| Formula | Symmetry | Case | Functional | Remark | Result |
|---|---|---|---|---|---|
| BiAuOS | Cmme | - | SG4 | - | density of states within about 0.4 eV of the Fermi level 0.049 states/eV per atom |
| γ-CuTi-type AgTi | - | indium-on-silver substitution, 1 in 16 | r2SCAN | - | density of states within about 0.4 eV of the Fermi level 0.561 states/eV per atom |
| FeMn₃Hf₂ | P6₃/mmc | - | r2SCAN | - | density of states within about 0.4 eV of the Fermi level 0.810 states/eV per atom; spin polarisation near the Fermi level -39.53 %; largest spin moment on one atom 3.271 μB |
| Pd₃Se₈ | R3̄ | nickel-on-palladium substitution, 1 in 9 | r2SCAN | - | density of states within about 0.4 eV of the Fermi level 0.553 states/eV per atom |
| V₅B₂C | I4/mcm | - | HSE06 | - | density of states within about 0.4 eV of the Fermi level 0.320 states/eV per atom; shear modulus (Hill average) 226.5 GPa; Young's modulus (Hill average) 541.5 GPa; elastic constant C11 640.8 GPa; elastic constant C12 93.27 GPa; elastic constant C13 168.7 GPa |
| InGa4As2Sb3 | R3m | P substituting for Sb (site 3 of 3), 1 in 9 | LDA | - | density of states within about 0.4 eV of the Fermi level 0.042 states/eV per atom |
| Al₅Au₇ | C2/m | palladium-on-gold substitution (next to 4 Al and 9 Au), 1 in 21 | PBEsol | - | density of states within about 0.4 eV of the Fermi level 0.257 states/eV per atom |
| Al₃Zn | C2/m | gallium-on-zinc substitution, 1 in 9 | r2SCAN | - | density of states within about 0.4 eV of the Fermi level 0.344 states/eV per atom |
| RhMoZrHf | P4mm | silver-on-rhodium substitution, 1 in 8 | optB88-vdW | - | density of states within about 0.4 eV of the Fermi level 0.784 states/eV per atom |
| TaSi₂ | P3₂12 | palladium-on-tantalum substitution, 1 in 9 | r2SCAN+SOC | doubtful: the average over energy may be far from the value at the Fermi level itself, and can even change the other way | density of states within about 0.4 eV of the Fermi level 0.283 states/eV per atom |
| BiTi₂Hf₂Sb | I4mm | indium-on-antimony substitution, 1 in 5 | r2SCAN+D3(BJ)-ATM+SOC | - | density of states within about 0.4 eV of the Fermi level 0.648 states/eV per atom |
| WTaS₃Se | P1 | phosphorus-on-selenium substitution (next to 2 Ta and 1 W), 1 in 4 | SOGGA | - | density of states within about 0.4 eV of the Fermi level 0.485 states/eV per atom |
| AgTeF6 | Fm-3m | - | PBEsol | - | density of states within about 0.4 eV of the Fermi level 0.158 states/eV per atom |
| CuSr | P6₃/mmc | palladium-on-copper substitution (site 2 of 2), 1 in 16 | PBEsol | - | density of states within about 0.4 eV of the Fermi level 0.581 states/eV per atom |
| CoY₂MgC | P4/mmm | manganese-on-cobalt substitution, 1 in 6 | optPBE-vdW | - | density of states within about 0.4 eV of the Fermi level 0.577 states/eV per atom |
| Al₂Cu₃Ti₅ | P3m1 | neutral vacant titanium site (site 2 of 5), 40-atom cell | PBEsol | - | density of states within about 0.4 eV of the Fermi level 0.832 states/eV per atom |
| MgBa₃O | Pm3̄m | sulfur-on-oxygen substitution, 1 in 8 | HSE06 | - | density of states within about 0.4 eV of the Fermi level 0.782 states/eV per atom |
| Nb₂Ba₃LiO₉ | P3̄m1 | neutral vacant barium site (site 1 of 2), 45-atom cell | BEEF-vdW | - | density of states within about 0.4 eV of the Fermi level 0.764 states/eV per atom |
| AgIrMo₅Ti | Pmm2 | neutral vacant silver site, 32-atom cell | PBEsol | - | density of states within about 0.4 eV of the Fermi level 0.984 states/eV per atom |
| IrPt4Pd3 | C2/m | neutral Pd-on-Ir antisite, 32-atom cell | rev-vdW-DF2 | - | density of states within about 0.4 eV of the Fermi level 1.520 states/eV per atom |
| Cu₄AgCa | F4̄3m | neutral silver-on-calcium antisite, 24-atom cell | r2SCAN+SOC | - | density of states within about 0.4 eV of the Fermi level 0.318 states/eV per atom |
| AlB₂ | P6/mmm | - | PBEsol+SOC | - | density of states within about 0.4 eV of the Fermi level 0.127 states/eV per atom |
| HfNi6Sb | P4/mmm | - | HSE06 | - | density of states within about 0.4 eV of the Fermi level 0.350 states/eV per atom |
| Ag₄Au₅ | I4/mmm | neutral silver self-interstitial, 27-atom cell | r2SCAN | - | density of states within about 0.4 eV of the Fermi level 0.281 states/eV per atom |
| Rh₂LaP₂ | Cmme | yttrium-on-lanthanum substitution, 1 in 6 | r2SCAN | - | density of states within about 0.4 eV of the Fermi level 0.488 states/eV per atom |
| MnCo2Ge | Fm-3m | In substituting for Mn, 1 in 8 | r2SCAN | - | density of states within about 0.4 eV of the Fermi level 0.414 states/eV per atom; spin polarisation near the Fermi level 41.19 %; net spin moment of the cell 36.41 μB; largest spin moment on one atom 3.333 μB |
| Pd12CuSn3 | P4/mmm | - | r2SCAN | - | density of states within about 0.4 eV of the Fermi level 0.650 states/eV per atom |
| super-Cmcm InSb | - | zirconium-on-indium substitution (site 2 of 2), 1 in 12 | LDA | - | density of states within about 0.4 eV of the Fermi level 0.427 states/eV per atom |
| Ta2Se | P4/nmm | Rh substituting for Ta (14-fold site), 1 in 16 | r2SCAN+D3(BJ) | - | density of states within about 0.4 eV of the Fermi level 0.563 states/eV per atom |
| La2Pt4AlGe3 | P-4m2 | Y substituting for La, 1 in 8 | HISS | doubtful: the cells may differ in a second way, such as a distortion that only some of them made, so their differences needn't come from the stated change | density of states within about 0.4 eV of the Fermi level 0.349 states/eV per atom |
| L12 InAg₃ | - | gallium-on-indium substitution, 1 in 8 | BEEF-vdW | doubtful | density of states within about 0.4 eV of the Fermi level 0.359 states/eV per atom |
| Ag₂Pd₉Fe | P4/mmm | neutral hydrogen interstitial, 24-atom cell | MS0 | - | density of states within about 0.4 eV of the Fermi level 0.779 states/eV per atom; spin polarisation near the Fermi level -22.35 %; net spin moment of the cell 11.2 μB; largest spin moment on one atom 3.483 μB |